Simulation summary

monoclinic Hf0.5Zr0.5O2 of space group P21/c doped with Y (6.25% of cation sites) and Gd (6.25% of cation sites), compensated by vacancies on 3.12% of O sites (relaxed lattice parameters and positions (zero stress), one Hf14Zr14Y2Gd2O62 SQS, no configurational averaging) was studied in DFT-PBEsol, where its one third of the trace of the static dielectric tensor at fixed strain equals 19.2, its minimum principal value of the static relative permittivity tensor at fixed strain equals 16.5, its middle eigenvalue of the static dielectric tensor at fixed strain equals 19.6 and its highest principal component of the static clamped-strain permittivity equals 21.4.
Within DFT-PBEsol, t-Hf0.5Zr0.5O2:Sc (P42/nmc) with 6.25% Sc on the cation sublattice and 1.56% charge-compensating V_O on the O sublattice (Hf15Zr15Sc2O63 SQS supercell, one configuration, matched to the polar phase's (111) plane at -3% biaxial strain, own lowest-energy orientation) (remark: the same calculation in r2SCAN+rVV10 missed its lab check; the tetragonal cell is distorted, and is tetragonal only on average) is found to have a one third of the trace of the static dielectric tensor at fixed strain of 21.9, a static permittivity normal to the film at fixed strain, with its fourfold axis at about 55° to the film's normal of 18.1, a minimum principal value of the static relative permittivity tensor at fixed strain of 17.1, a middle eigenvalue of the static dielectric tensor at fixed strain of 20.9 and a highest principal component of the static clamped-strain permittivity of 27.7.
Within hybrid DFT (HSE06), the tetragonal polymorph of ZrO2 (P42/nmc) with 3.12% of its cation sites taken by Ga and 3.12% by Nb (relaxed lattice parameters and positions (zero stress), one Zr30GaNbO64 SQS, no configurational averaging) (remark: the same calculation in r2SCAN+rVV10 missed its lab check) is found to have a one third of the trace of the static dielectric tensor at fixed strain of 55.4, a minimum principal value of the static relative permittivity tensor at fixed strain of 18.5, a middle eigenvalue of the static dielectric tensor at fixed strain of 72.4 and a highest principal component of the static clamped-strain permittivity of 75.4.
bismuth-doped Hf0.5Zr0.5O2 in the polar Pca2_1 phase, Bi on 12.5% of cation sites with compensating V_O on 3.12% of O sites (relaxed lattice parameters and positions (zero stress), one Hf14Zr14Bi4O62 SQS, no configurational averaging) was studied in DFT (r2SCAN), where its one third of the trace of the static dielectric tensor at fixed strain equals 26.9, its ε11^S (static, a = long axis) equals 22.9, its static dielectric constant along b at fixed strain equals 27.7 and its static dielectric constant along the polar c axis at fixed strain equals 30.0.
Within r2SCAN+rVV10 with PBEsol's Born charges and ε∞, Ca-substituted perovskite SrTiO3 (4 Ca on Sr sites per 8 formula units) (one quasi-random cell, (001) film clamped to the lattice of SrRuO3, space group Pm, pseudocubic axes a ≤ b, single domain at 0 K and fixed strain) (remark: this method missed its lab check; the perovskite cell's tilts and polarity may come from its cation order; for one orientation of the dopants; the cell is polar, so this may be a frozen ferroelectric's response; omits the quantum motion that keeps real SrTiO3 non-polar) is found to have an isotropic average of the static dielectric tensor of 102, an out-of-plane static κ of 92.8, a static dielectric constant ε0 in the a direction of 39.1, a static relative permittivity along the b axis of 175 and a static dielectric constant along c of 92.8.
Sc-doped, O-deficient Pca2_1 Hf0.5Zr0.5O2 with Sc on 6.25% of cation sites and O vacancies on 1.56% (charge-compensating) plus 1.56% (uncompensated) of the O sites (relaxed lattice parameters and positions (zero stress), one Hf15Zr15Sc2O62 SQS, no configurational averaging) was studied in DFT-PBEsol (remark: not checked against measurements), where its one third of the trace of the static dielectric tensor at fixed strain equals 24.2, its orientationally averaged ε∞ equals 5.54, its ε11^S (static, a = long axis) equals 21.3, its static dielectric constant along b at fixed strain equals 25.7 and its static dielectric constant along the polar c axis at fixed strain equals 25.6.
Within DFT-PBEsol, rutile-structured TiO2 (stress-free, space group I212121, the ideal rutile cell's axes a ≤ b, single domain at 0 K and fixed strain) (remark: the same calculation in r2SCAN+rVV10 missed its lab check; functionals disagree over twofold along one direction; its symmetry isn't settled; undoped rutile TiO2 comes out much too soft) is found to have an isotropic average of the static dielectric tensor of 475, a static dielectric constant ε0 in the a direction of 285, a static relative permittivity along the b axis of 285 and a static dielectric constant along c of 850.
vacancy-compensated Y-doped Hf0.5Zr0.5O2 (monoclinic, P21/c) with 6.25% Y on cation sites and 1.56% vacancies on O sites (Hf15Zr15Y2O63 SQS supercell, one configuration, matched to the polar phase's (111) plane at +2% biaxial strain, own lowest-energy orientation) was studied in DFT (r2SCAN) (remark: not checked against measurements), where its one third of the trace of the static dielectric tensor at fixed strain equals 19.6, its strain-clamped static relative permittivity normal to the film, long axis at about 55° and twofold axis at about 55° to the normal, which lies in the obtuse angle equals 20.1, its orientationally averaged ε∞ equals 4.75, its minimum principal value of the static relative permittivity tensor at fixed strain equals 16.6, its middle eigenvalue of the static dielectric tensor at fixed strain equals 20.8 and its highest principal component of the static clamped-strain permittivity equals 21.4.
tetragonal (P42/nmc) Hf0.5Zr0.5O2 with Er on 6.25% of the cation sites and compensating vacancies on 1.56% of the O sites (clamped to the polar phase's (111) plane at +2% biaxial strain, in its own lowest orientation, one quasi-random Hf15Zr15Er2O63 cell) was studied in DFT-PBEsol (remark: the same calculation in r2SCAN+rVV10 missed its lab check; the tetragonal cell is distorted, and is tetragonal only on average; functionals disagree widely), where its one third of the trace of the static dielectric tensor at fixed strain equals 36.8, its static permittivity normal to the film at fixed strain, with its fourfold axis at about 55° to the film's normal equals 28.3, its minimum principal value of the static relative permittivity tensor at fixed strain equals 21.1, its middle eigenvalue of the static dielectric tensor at fixed strain equals 33.8 and its highest principal component of the static clamped-strain permittivity equals 55.6.
Within DFT-PBEsol, (Ga + Cl)-doped rutile TiO2 (8-f.u. cell, 2 Ti replaced with Ga, 2 O replaced with Cl) (clamped single-domain crystal at 0 K, lowest-energy atomic arrangement found, optimized at zero stress, space group Cm, referred to ideal rutile axes a ≤ b) (remark: the same calculation in r2SCAN+rVV10 missed its lab check; the cell is polar, so this may be a frozen ferroelectric's response; undoped rutile TiO2 comes out much too soft) is found to have an isotropic average of the static dielectric tensor of 38.2, a static dielectric constant ε0 in the a direction of 34.9, a static relative permittivity along the b axis of 34.9 and a static dielectric constant along c of 44.8.
Sn-doped tetragonal HfO2 (P42/nmc) with 6.25% of the cation sites substituted (Hf30Sn2O64 SQS supercell, one configuration, matched to the polar phase's (001) plane at -2% biaxial strain, own lowest-energy orientation) was studied in r2SCAN+rVV10 (remark: this method missed its lab check; the tetragonal cell is distorted, and is tetragonal only on average), where its one third of the trace of the static dielectric tensor at fixed strain equals 30.0, its out-of-plane static k value at fixed strain (4-fold axis perpendicular to the film plane) equals 16.8, its minimum principal value of the static relative permittivity tensor at fixed strain equals 16.8, its middle eigenvalue of the static dielectric tensor at fixed strain equals 33.2 and its highest principal component of the static clamped-strain permittivity equals 40.1.
magnesium-doped HfO2 in the polar Pca2_1 phase, Mg on 3.12% of cation sites with compensating V_O on 1.56% of O sites ((001) film, +2% biaxial strain, one Hf31MgO63 SQS) was studied in DFT (LDA) (remark: not checked against measurements), where its one third of the trace of the static dielectric tensor at fixed strain equals 22.8, its film k value (static, out-of-plane, fixed strain) equals 22.7, its orientationally averaged ε∞ equals 5.07, its ε11^S (static, a = long axis) equals 20.1, its static dielectric constant along b at fixed strain equals 25.7 and its static dielectric constant along the polar c axis at fixed strain equals 22.7.
Within DFT-PBEsol, the tetragonal polymorph of HfO2 (P42/nmc) (coherent with the (011) plane of the polar phase at +3% biaxial strain, in its own most stable orientation) (remark: the same calculation in r2SCAN+rVV10 missed its lab check; the tetragonal cell is distorted, and is tetragonal only on average) is found to have a one third of the trace of the static dielectric tensor at fixed strain of 26.3, a clamped out-of-plane static dielectric constant with the c axis lying in the film plane of 33.1, a minimum principal value of the static relative permittivity tensor at fixed strain of 19.6, a middle eigenvalue of the static dielectric tensor at fixed strain of 26.1 and a highest principal component of the static clamped-strain permittivity of 33.1.
the tetragonal polymorph of HfO2 (P42/nmc) with 3.12% of its cation sites taken by Sc and 3.12% by Ta (relaxed lattice parameters and positions (zero stress), one Hf30ScTaO64 SQS, no configurational averaging) was studied in DFT-PBEsol (remark: the same calculation in r2SCAN+rVV10 missed its lab check; the cell is held, and may deform if free; linear only in small fields; functionals disagree widely), where its one third of the trace of the static dielectric tensor at fixed strain equals 96.1, its minimum principal value of the static relative permittivity tensor at fixed strain equals 18.8, its middle eigenvalue of the static dielectric tensor at fixed strain equals 121.5 and its highest principal component of the static clamped-strain permittivity equals 148.1.
anatase TiO2 with 3 Te for Ti in 8 formula units (one quasi-random cell, stress-free, space group P1, the ideal anatase cell's axes a ≤ b, single domain at 0 K and fixed strain) was studied in r2SCAN+rVV10 with PBEsol's Born charges and ε∞ (remark: this method missed its lab check; the anatase cell is partly reconstructed; the cell is polar, so this may be a frozen ferroelectric's response), where its isotropic average of the static dielectric tensor equals 32.7, its static dielectric constant ε0 in the a direction equals 21.4, its static relative permittivity along the b axis equals 28.3 and its static dielectric constant along c equals 48.4.
Within r2SCAN+rVV10 with PBEsol's Born charges and ε∞, a rutile TiO2 supercell of 16 formula units containing 1 oxygen vacancy and 2 N substituting for O (clamped single-domain crystal at 0 K, lowest-energy atomic arrangement found, optimized at zero stress, space group Cm, referred to ideal rutile axes a ≤ b) (remark: this method missed its lab check; the cell is polar, so this may be a frozen ferroelectric's response; undoped rutile TiO2 comes out much too soft) is found to have an isotropic average of the static dielectric tensor of 226, a static dielectric constant ε0 in the a direction of 129, a static relative permittivity along the b axis of 129 and a static dielectric constant along c of 421.
Within hybrid DFT (HSE06), the tetragonal polymorph of HfO2 (P42/nmc) with 6.25% of its cation sites taken by Al and 6.25% by Ta (relaxed lattice parameters and positions (zero stress), one Hf28Al2Ta2O64 SQS, no configurational averaging) (remark: the same calculation in r2SCAN+rVV10 missed its lab check; the tetragonal cell is distorted, and is tetragonal only on average) is found to have a one third of the trace of the static dielectric tensor at fixed strain of 21.8, a minimum principal value of the static relative permittivity tensor at fixed strain of 16.0, a middle eigenvalue of the static dielectric tensor at fixed strain of 23.5 and a highest principal component of the static clamped-strain permittivity of 25.7.
Within r2SCAN+rVV10, P21/c-phase ZrO2 with 6.25% of the cation sites taken by Sc and 3.12% of the anion sites taken by F (relaxed lattice parameters and positions (zero stress), one Zr30Sc2O62F2 SQS, no configurational averaging) is found to have a one third of the trace of the static dielectric tensor at fixed strain of 19.2, a minimum principal value of the static relative permittivity tensor at fixed strain of 16.0, a middle eigenvalue of the static dielectric tensor at fixed strain of 20.2 and a highest principal component of the static clamped-strain permittivity of 21.4.
m-ZrO2 (space group P21/c) with uncompensated oxygen vacancies at 1.56% of oxygen sites (epitaxially matched to polar-phase (001) at -2% in-plane biaxial strain, oriented to minimize its own energy, Zr32O63 cell) was studied in DFT-PBEsol (remark: not checked against measurements), where its one third of the trace of the static dielectric tensor at fixed strain equals 19.7, its ε⊥ at constant strain (long axis ∥ film normal, twofold axis in the film plane) equals 16.4, its orientationally averaged ε∞ equals 5.57, its minimum principal value of the static relative permittivity tensor at fixed strain equals 16.2, its middle eigenvalue of the static dielectric tensor at fixed strain equals 20.8 and its highest principal component of the static clamped-strain permittivity equals 22.1.
terbium-doped Hf0.5Zr0.5O2 in the polar Pca2_1 phase, Tb on 12.5% of cation sites with compensating V_O on 3.12% of O sites (relaxed lattice parameters and positions (zero stress), one Hf14Zr14Tb4O62 SQS, no configurational averaging) was studied in DFT-PBEsol, where its one third of the trace of the static dielectric tensor at fixed strain equals 25.8, its ε11^S (static, a = long axis) equals 21.9, its static dielectric constant along b at fixed strain equals 26.1 and its static dielectric constant along the polar c axis at fixed strain equals 29.4.
Within DFT (r2SCAN), the polar Pca2₁ phase of ZrO2 with 12.5 cat.% Y and 12.5 cat.% Nb (relaxed lattice parameters and positions (zero stress), one Zr24Y4Nb4O64 SQS, no configurational averaging) is found to have a one third of the trace of the static dielectric tensor at fixed strain of 29.1, an ε11^S (static, a = long axis) of 23.1, a static dielectric constant along b at fixed strain of 31.2 and a static dielectric constant along the polar c axis at fixed strain of 33.0.
Within DFT (LDA), perovskite-phase SrZrO3 ((111)-oriented film under -2% biaxial strain, space group P21/c, pseudocubic axes with a ≤ b ≤ c, single domain, 0 K, constant strain) (remark: not checked against measurements) is found to have an isotropic average of the static dielectric tensor of 29.5, an out-of-plane static κ of 32.6, a static dielectric constant ε0 in the a direction of 29.8, a static relative permittivity along the b axis of 29.3 and a static dielectric constant along c of 29.3.
barium-doped HfO2 in the polar Pca2_1 phase, Ba on 6.25% of cation sites with compensating V_O on 3.12% of O sites ((001) film, 0% biaxial strain, one Hf30Ba2O62 SQS) was studied in r2SCAN+rVV10 (remark: not checked against measurements), where its one third of the trace of the static dielectric tensor at fixed strain equals 21.6, its film k value (static, out-of-plane, fixed strain) equals 23.2, its orientationally averaged ε∞ equals 4.69, its ε11^S (static, a = long axis) equals 19.9, its static dielectric constant along b at fixed strain equals 21.7 and its static dielectric constant along the polar c axis at fixed strain equals 23.2.
tetragonal (P42/nmc) ZrO2 with Ge on 6.25% of the cation sites (clamped to the polar phase's (001) plane at 0% biaxial strain, in its own lowest orientation, one quasi-random Zr30Ge2O64 cell) was studied in DFT (LDA) (remark: the same calculation in r2SCAN+rVV10 missed its lab check), where its one third of the trace of the static dielectric tensor at fixed strain equals 38.3, its clamped out-of-plane static dielectric constant with the c axis lying in the film plane equals 47.1, its minimum principal value of the static relative permittivity tensor at fixed strain equals 19.6, its middle eigenvalue of the static dielectric tensor at fixed strain equals 46.2 and its highest principal component of the static clamped-strain permittivity equals 49.2.